DFT results

Q: What does r2SCAN give for a Cd<sub>i</sub> (q = 0) center in triclinic Pb<sub>4</sub>CdSTe<sub>4</sub> [No. 2] (supercell size: 30 atoms)?
A: The largest shift of a host atom is 0.402 Å.

Q: What does r2SCAN give for the (001) surface of La2Ni3Si2 [C2/m] (17.8 Å film)?
A: The work function is 3.6 eV.

Q: What does LDA give for Sr2AsCl [R-3m] (remark: without LO-TO splitting)?
A: The top optical phonon is 169 cm⁻¹.

Task: estimate the HSE06+D3(BJ) result for a S<sub>Se</sub> center in trigonal beryllium selenide [No. 164] (1 in every 18 substituted) (remark: doubtful: it includes the strain energy of another functional's geometry).
Answer: substitution energy -0.6 eV